crystal; symmetry; case; functional; remark; result
Sr2Zn3InGe4; P-4m2; -; HSE12; -; density of states within about 0.4 eV of the Fermi energy 0.142 states/eV per atom
Ir3Rh15Al16Ga2; C2/m, #12; close dopant pair; SG4; -; density of states within about 0.4 eV of the Fermi energy 0.357 states/eV per atom
Mg3HfPd4; I4/mmm; -; DFT (r2SCAN); -; density of states within about 0.4 eV of the Fermi energy 0.502 states/eV per atom
MgMoFe4; F-43m, #216; neutral missing Mg atom (VMg), calculated in a cell of 24 atoms; DFT (r2SCAN); doubtful; "density of states within about 0.4 eV of the Fermi energy 0.652 states/eV per atom; spin polarization near the Fermi level 8.17 %; total magnetization of the cell 29.98 μ_B; max. atomic spin moment m_s 2.531 μ_B"
L12 TaIr3; Pm-3m; Fe substituting for Ir, 1 in 24; DFT (r2SCAN); -; density of states within about 0.4 eV of the Fermi energy 0.397 states/eV per atom
NbTi2Mo2S10; Cm, #8; neutral missing S atom (VS) (site 4 of 10), calculated in a cell of 30 atoms; rVV10; -; density of states within about 0.4 eV of the Fermi energy 0.499 states/eV per atom
HfTaSnSe6; P3m1, #156; -; rev-vdW-DF2; -; density of states within about 0.4 eV of the Fermi energy 0.274 states/eV per atom
LaIrAl; Pnma, #62; neutral missing Al atom (VAl), calculated in a cell of 24 atoms; r2SCAN+SOC; -; density of states within about 0.4 eV of the Fermi energy 0.588 states/eV per atom
pyrite-type palladium(II) fluoride; -; -; rMS-RPBEl; -; density of states within about 0.4 eV of the Fermi energy 0.720 states/eV per atom
Ag6SnSb; P4/mmm, #123; neutral missing Sn atom (VSn), calculated in a cell of 32 atoms; DFT (LDA); -; density of states within about 0.4 eV of the Fermi energy 0.305 states/eV per atom
InGa3AsSb3; R3m, #160; neutral interstitial H atom (H_i), calculated in a cell of 32 atoms; DFT-PBEsol; -; density of states within about 0.4 eV of the Fermi energy 0.136 states/eV per atom
La2MnRh4Ge3; P-4m2, #115; neutral interstitial C atom (C_i), calculated in a cell of 30 atoms; hybrid DFT (HSE06); not the ground state; "density of states within about 0.4 eV of the Fermi energy 0.429 states/eV per atom; spin polarization near the Fermi level 5.93 %; total magnetization of the cell 10.96 μ_B; max. atomic spin moment m_s 4.228 μ_B"
Hf2Ge; I4/mcm; Cr substituting for Ge, 1 in 8; DFT (r2SCAN); -; "density of states within about 0.4 eV of the Fermi energy 0.555 states/eV per atom; spin polarization near the Fermi level 9.10 %; total magnetization of the cell 4.706 μ_B; max. atomic spin moment m_s 3.330 μ_B"
Sr2Pt4Zn3Al; P-4m2, #115; neutral Zn on the Pt site (ZnPt) (site 1 of 3), calculated in a cell of 40 atoms; HISS; -; density of states within about 0.4 eV of the Fermi energy 0.306 states/eV per atom
Y4As3Te; P6_3/mmc, #194; Cl-on-Te substitution (ClTe), sublattice concentration 1/6; DFT-PBEsol; -; density of states within about 0.4 eV of the Fermi energy 0.277 states/eV per atom
Au8CuSn2; C2/m, #12; -; DFT (r2SCAN); -; density of states within about 0.4 eV of the Fermi energy 0.308 states/eV per atom